Computed values

At the optB88-vdW level, ZrTi3N4O2 (space group Cm) (remark: doubtful: it includes the strain energy of another functional's geometry) shows a Ti2N2O–Zr2N2O mixing energy (C2/m endmembers as reference) of -7.135 meV/atom.